[PBEsol] hexagonal MoN₂ [P6₃/mmc], under 20 GPa pressure: lowest optical phonon at the zone centre (negative if imaginary) = 161.6 cm⁻¹, mean lattice thermal conductivity at 300 K = 168.3 W/(m K), lattice thermal conductivity across the c axis at 300 K = 160.4 W/(m K), lattice thermal conductivity along the c axis at 300 K = 184.1 W/(m K), mean lattice thermal conductivity at 300 K with a single isotope of each element = 252.5 W/(m K)
[PET-OMAD-S (machine-learned potential)] Ga5PAs2Sb2 [R3m]: shear modulus (Hill average) = 32.98 GPa, Young's modulus (Hill average) = 82.94 GPa, elastic constant C11 = 105.0 GPa, elastic constant C12 = 34.28 GPa, elastic constant C13 = 29.58 GPa, elastic constant C33 = 116.1 GPa
[PBEsol+D3(BJ)-ATM] orthorhombic GaAlBN₃ [Imm2]: static dielectric constant = 11.4
[PBEsol] orthorhombic MgSiAsP [I2₁2₁2₁]: electron effective mass = 0.34 m_e
[HSE06] rhombohedral Ba₃La₄Se₉ [R3]: calculated band gap = 2.91 eV
[SCAN] orthorhombic MgRuO₄ [Pnc2], +1.6% (001) biaxial strain, out-of-plane dimension fixed: calculated band gap = 0.00 eV
[PBEsol] CdV2Te4 [C2/m], on the lattice of MgV2Te4: magnetic moment = 0.57 μB/atom
[HSE06] tetragonal Ba₃BeN₂Se [P4/mmm]: formation energy = -0.92 eV/atom
[PBEsol] hexagonal HfZr₃Nb₂N₆ [P-6m2] (remark: without LO-TO splitting): highest zone-center phonon = 656 cm-1
[r²SCAN+D3(BJ)] trigonal HfZrTiSe₆ [P312], under 1 GPa pressure: calculated band gap = 0.20 eV
[HSE06] trigonal GaInAsSb [P3m1]: calculated band gap = 0.00 eV
[PBEsol] monoclinic BaSrSb₂As₂ [Pm] (remark: doubtful): density of states within about 0.2 eV of the Fermi level = 0.298 states/eV per atom
[BEEF-vdW] trigonal TiNb₂CN₂ [P3m1] (remark: doubtful: the cells may be in different spin or electronic states, so their differences needn't come from the stated change): density of states within about 0.2 eV of the Fermi level = 0.497 states/eV per atom
[HSE06] tetragonal Mg₂ScPb [P4/mmm], lattice parameters set to Mg₂ScSn values: lowest optical phonon at the zone centre (negative if imaginary) = 129.6 cm⁻¹
[PBEsol] monoclinic GaAl₂NP₂ [Cm]: formation energy = -0.61 eV/atom
[RS-DDH] monoclinic Rb₂NaInBr₄ [P2/m]: calculated band gap = 4.74 eV